Simulation summary

| Crystal | Method | Remark | Result |
|---|---|---|---|
| Co/Rh(111) (single Co adatom, 0.25 ML Cl) | DFT-PBEsol | not checked against measurements; the added element's arrangement is assumed | hopping barrier along the easiest diffusion direction 0.358 eV |
| single Co adatom on the Ta_0.75Pt_0.25 top layer of Ta(110) | r2SCAN+rVV10 | not checked against measurements; a lower route may have been missed; the added element's arrangement is assumed | hopping barrier along the easiest diffusion direction 0.835 eV |
| a single Co adatom on Ag(100) | RPBE | the same calculation in r2SCAN+rVV10 missed its lab check on barriers | hopping barrier along the easiest diffusion direction 0.611 eV; E$_a$ (exchange mechanism, adatom with surface atom) 0.312 eV |
| Cl/Pd(111) (single adatom) | r2SCAN+rVV10 | this method missed its lab check on barriers; the slab's magnetism may be an artefact | hopping barrier along the easiest diffusion direction 0.182 eV |
| P/Mo(211) (single adatom) | DFT-PBEsol | the same calculation in r2SCAN+rVV10 missed its lab check on barriers | hopping barrier along the easiest diffusion direction 0.580 eV; second-lowest directional hopping barrier for surface diffusion 1.427 eV |
| Ge/Ni(100) (single adatom) | RPBE | the same calculation in r2SCAN+rVV10 missed its lab check on barriers | hopping barrier along the easiest diffusion direction 0.665 eV; E$_a$ (exchange mechanism, adatom with surface atom) 0.929 eV |
| one adsorbed Ta atom on a (100)-oriented Cu substrate compressed by 3% along both in-plane directions | RPBE | not checked against measurements; functionals disagree on its spin | hopping barrier along the easiest diffusion direction 0.690 eV; E$_a$ (exchange mechanism, adatom with surface atom) 0.493 eV |
| Bi/Ru(0001) (single adatom) | RPBE | the same calculation in r2SCAN+rVV10 missed its lab check on barriers | hopping barrier along the easiest diffusion direction 0.096 eV |
| a single Pt adatom on Si(100)-(2×1), with one H on each dimer atom | rev-vdW-DF2 | the same calculation in r2SCAN+rVV10 missed its lab check on barriers; the adatom is metastable, as it's lower once it enters or rearranges the surface; it may sink or react before it hops | hopping barrier along the easiest diffusion direction 0.487 eV; second-lowest directional hopping barrier for surface diffusion 0.848 eV |
| lone Na adatom on an octahedrally coordinated (1T) PtSe$_2$ monolayer | r2SCAN+rVV10 | this method missed its lab check on barriers; may depend on the cell and k-mesh | hopping barrier along the easiest diffusion direction 0.112 eV |